Task: estimate the MS-PBEl result for tetragonal Mo₅Ta₂Nb in I4/mmm, #139.
Answer: density of states N(E) averaged over approximately EF ± 0.2 eV 0.487 states/eV per atom

Task: estimate the LDA result for orthorhombic Cu₄AgLi₅ in Cmmm, #65 (uniaxial [100] strain of -1.5%).
Answer: density of states N(E) averaged over approximately EF ± 0.2 eV 0.296 states/eV per atom